With DFT-r2SCAN, we obtain for WZn₇Ge₈As₁₂P₄ [P1] a total magnetic moment per atom of 0.00 μB/atom. With DFT-r2SCAN, we obtain for Sr₃Ga₂O₆ [R3] a total magnetic moment per atom of 0.00 μB/atom. Calculations on Cd₄BeS₅ [I4̄] with a fit to the RPA's screening (on r2SCAN's bands) yield an inverse screening length μ of 1.26 Å⁻¹. With DFT-HSE06, we obtain for CuHg₂InSe₄ [Cm] a computed Eg of 0.21 eV. With DFT-r2SCAN, we obtain for Sc₂TeS [R3m] a modulus of elasticity in shear of 55 GPa and a tensile modulus of 137 GPa. With DFT-r2SCAN, we obtain for Sc6TeO12 [R-3] a self-trapping energy of the hole polaron of 0.67 eV and a self-trapped hole level depth of 1.96 eV. With r2SCAN+rVV10, we obtain for Ba3Sn2 [P43212] a theoretical density of 5.49 g/cm3, a decomposition energy (negative if stable) of -14 meV per atom and a cohesive energy of 3.56 eV atom⁻¹. Calculations on Cu₆TiVSe₈ [F4̄3m] with DFT-r2SCAN yield a theoretical density of 5.20 g/cm3, a decomposition energy (negative if stable) of -3 meV per atom, a cohesive energy of 3.92 eV atom⁻¹ and an electronic DOS g(EF) of 0.53 per eV per atom. Calculations on a Pb₂MgTeO₆(110) slab [Fm3̄m] with band alignment (HSE06, as a correction to r2SCAN) (remark: about 1.2 eV more on a face of like energy; the crystal distorts in a learned potential) yield an electron barrier height Φe from cubic SiC calculated with HSE06 of 1.59 eV. With r2SCAN+rVV10, we obtain for Cd₂In₂S₅ [R3m] a total magnetic moment per atom of 0.00 μB/atom. With DFT-r2SCAN, we obtain for the (12-32) surface of SrCa7Ta12O38 [R3] a γ_surf of 0.97 J m-2. With r2SCAN+rVV10, we obtain for Cd₂Zn₂Te₃Se [C2] a computed Eg of 1.30 eV. Calculations on CsKTe₂ [P6̄2m] with r2SCAN+rVV10 yield a theoretical density of 3.69 g/cm3, a decomposition energy (negative if stable) of 54 meV per atom and a cohesive energy of 2.68 eV atom⁻¹. Calculations on orthorhombic Ca₃AsN with r2SCANh yield a ΔEf of -1.30 eV atom⁻¹. With DFT-HSE06, we obtain for Ba₈PbW₁₆O₅₁(TeO₃)₇ [Cm] a computed energy gap including spin-orbit interaction of 2.87 eV. With DFT-HSE06, we obtain for Ra2Ac2O5 [Cmce] a ΔEf of -2.87 eV atom⁻¹. With DFT-r2SCAN, we obtain for Ca₂ZrSi₄O₁₂ [P2₁/m] a ΔEf of -3.27 eV atom⁻¹. Calculations on a GdBiCr₂O₈(110) slab [I4̄m2] with r2SCAN+rVV10 yield a γ_surf of 0.70 J m-2. Calculations on Y₂Cu₁₇ [R3̄m] with DFT-r2SCAN yield a V/N of 13.4 Å^3/atom. Calculations on TiTaSe₄ [P2/m] with r2SCAN+rVV10 yield a sliding barrier ΔE_slide of 2.82 meV/Å² and an interlayer sliding barrier (at the harder gap if there are two) of 2.82 meV/Å². With DFT-r2SCAN, we obtain for Gd₂(CN₂)NI [Cmmm] a maximum local magnetic moment of 6.85 μ_B, a magnetisation μ0M of 0.00 T and an E(lowest non-FM order) − E(FM) of -4 meV per magnetic atom. Calculations on Ca8ZrTi7Te8O48 [P312] with r2SCANh yield a ΔEf of -2.46 eV atom⁻¹. With DFT-r2SCAN, we obtain for Mn₄Fe₃Al [Cm] a V/N of 13.2 Å^3/atom. With DFT-r2SCAN, we obtain for HfF4 [I4/mmm] (no spin) a ΔEf of -3.94 eV atom⁻¹. As measured, HfF4 (ZrF4 type, C2/c) has a formation enthalpy of -1930 kJ/mol, or -4.001 eV/atom. Calculations on CaFe2O4-type BaHo₂O₄ with DFT-r2SCAN yield a V/N of 15.3 Å^3/atom. With the study of doping limits (r2SCAN, against HSE06's band edges), we obtain for orthorhombic Cu₈GeS₆ an n-type Fermi-level limit below EC of 0.99 eV, a p-type Fermi-level pinning energy above the valence-band maximum of 0.12 eV and a lower of the two doping limits, each measured into the gap from its band edge of 0.12 eV. Calculations on Mg₂Ga₂O₅ [Ima2] with G₀W₀@r2SCAN yield a computed Eg^G₀W₀ of 4.68 eV. Calculations on Ca₂MgAsN [P2₁/m] with DFT-r2SCAN yield a theoretical density of 3.19 g/cm3, a decomposition energy (negative if stable) of 104 meV per atom and a cohesive energy of 3.80 eV atom⁻¹. With r2SCAN+rVV10, we obtain for a Zr₅N₂(310) slab [C2/c] a γ_surf of 2.25 J m-2. Calculations on Nd₄Zr₃TiO₁₄ [R3̄m] with an optimally tuned hybrid (PBE-based) (remark: 4f levels left out) yield a computed Eg^dir − Eg (optimally tuned hybrid) of 0.00 eV, a tuned short-range exact-exchange mixing parameter of 23.6 % and a spread of the WF selected for tuning of 1.27 Å². Calculations on an YVB₄(010) slab [Pbam] with DFT-r2SCAN yield a work function Φ of 4.18 eV. With DFT-HSE06, we obtain for NaAg₃Ta₁₂O₃₂ [P222] a computed energy gap including spin-orbit interaction of 3.75 eV, a theoretical density of 9.49 g/cm3 and a decomposition energy (negative if stable) of 20 meV per atom.